Simulation summary

formula & system & theory & log10(kf/s⁻¹) at 200 °C, per site at unit coverages & log10(kf/s⁻¹) at 300 °C, per site at unit coverages & log10(kf/s⁻¹) at 400 °C, per site at unit coverages & log10 of the reverse reaction rate per site in s⁻¹ at unit coverages and 300 °C \\
\hline
reaction H₂* + Cl* -> HCl* + H* on aluminum/scandium-terminated Al₃Sc(111) precovered with 8.6 Cl/nm² & in-plane cell area 1.16 nm² & harmonic transition-state theory on RPBE//rev-vdW-DF2 & -4.8 & -2.3 & -0.5 & 4.4 \\